{"compound": "a parallel bilayer of ZrSe2 on GaSe in AbbA CaB stacking", "system": "sites lettered from the bottom, anions in capitals, strained to a common lattice", "method": "LDA", "remark": "not checked against measurements", "calculated band gap [eV]": 0.22}
{"compound": "amorphous InGaZnO4 of low density (4.75 g/cm³)", "system": "In atom (bonded to 5 O; 3.85 Å from the defect) at an O vacancy holding one H (charge +1; as H on metal; the missing O was bonded to 2 Ga and 1 Zn; nearest metals Zn at 2.0 Å, Ga at 2.5 Å, Ga at 3.3 Å, In at 3.6 Å and In at 3.7 Å)", "method": "LAK on r2SCAN geometries", "remark": "such values missed their lab check, which had only other elements; a learned potential made the glass; includes a lasting rearrangement of the glass", "quadrupole coupling C_Q of ¹¹⁵In [MHz]": 205}